First-principles data

According to GGA-PBE, indium oxyfluoride in Fddd, No. 70 (+1.5% equibiaxial strain in (010)) has a ΔE vs. the undeformed cell of 2.281 meV atom⁻¹ and an average of the two in-plane principal stresses (tension taken as positive) of 2.714 GPa. According to GGA-PBE, Mg₃CdHgSSe₄ in Pm, No. 6 (+1.2% equibiaxial strain in (001)) has a calculated smallest direct gap of 0.708 eV. According to GGA-PBE, PbRuO₃ in Pm-3m, No. 221 has a density of electronic states g(E) within roughly 0.2 eV on either side of the Fermi level of 0.541 states/eV per atom, a spin polarisation near the Fermi level of -8.33 % and a maximum site-projected spin moment of 1.023 Bohr magnetons. According to GGA-PBEsol, Y₂InGaO₆ in R3, No. 146 has a length of lattice vector a of 5.494 Å, a unit cell dimension c of 14.60 Å, a density ρ of 5.983 g/cc, an average nearest-neighbor distance ⟨dNN⟩ of 2.077 Å, a d_min(Y–first shell) of 2.163 Å and a longest Y bond length in the first coordination shell of 2.360 Å. At the GGA-PBEsol level, ScGaAl₆N₈ in C2/m, No. 12 (+1.5% equibiaxial strain in (100), other strain components zero) shows an average nearest-neighbor distance ⟨dNN⟩ of 2.024 Å, a d_min(Ga–first shell) of 2.022 Å and a longest Ga bond length in the first coordination shell of 2.127 Å. At the DFT-LDA level, BeSiAs₂ in P-6m2, No. 187 shows a density of electronic states g(E) within roughly 0.2 eV on either side of the Fermi level of 0.498 states/eV per atom and an average electron speed at the Fermi level of 6.835 10⁵ m/s. At the revTPSS level, ZrCd₃ in I4/mmm, No. 139 shows a calculated bandgap of 0.00 eV. According to r²SCAN, CaZnO₂ in R3m, No. 160 has a density ρ of 3.925 g/cc, an average nearest-neighbor distance ⟨dNN⟩ of 2.028 Å, a length of lattice vector a of 3.451 Å, a unit cell dimension c of 16.91 Å and an average distance from the Ca site to its 4 nearest neighbors of 2.189 Å.